Computed values

P in an interstitial position in cobalt monosilicide (CoSi) (No. 198) (preferred site: substitutional P_Si with a Si_Co antisite and an off-lattice Co, nearest neighbours of P: 6 Co, 2 Si) was studied in r2SCAN, where its ħω_min of the three P normal modes (frozen host) equals 34 meV, its energy quantum of the second-highest of the three localised phosphorus vibrations with the host held fixed equals 43 meV and its highest of the three localised-mode energies of phosphorus (frozen host) equals 70 meV.
The bound P–vacancy pair, with the vacancy on the Au site, in gold dialuminide (AuAl<sub>2</sub>) (No. 225) (P adjacent to 8 Al) was studied in r2SCAN, where its ħω_min of the three P normal modes (frozen host) equals 24 meV, its energy quantum of the second-highest of the three localised phosphorus vibrations with the host held fixed equals 24 meV and its highest of the three localised-mode energies of phosphorus (frozen host) equals 24 meV.
Within r2SCAN, migration of the P interstitial in Ti<sub>2</sub>AlC (titanium aluminum carbide) (No. 194) (transition state (highest barrier) for (001) in-plane diffusion, P surrounded by 3 Al and 2 Ti, host Al off its lattice positions) is found to have a lower local-mode energy ħω_⊥ of phosphorus transverse to the path (frozen host) of 28 meV and a higher vibrational energy ħω of P perpendicular to the migration path (host atoms fixed) of 39 meV.